{"compound": "ordered Sn₀.₂₅Ge₀.₂₅Si₀.₅O₂", "space_group": "Imm2", "method": "GGA-PBE", "remark": "doubtful: the cell and its end members may not have kept one structure", "alloy formation enthalpy from the I41md parent compounds GeSiO₄ and SnSiO₄ [meV per atom]": 20.24}